First-principles data

At the DFT-PBEsol level, the (11-20) trigonal TlCrOsO6 surface (No. 149) (10.2 Å film) shows a net magnetization of 0.2 μB per atom.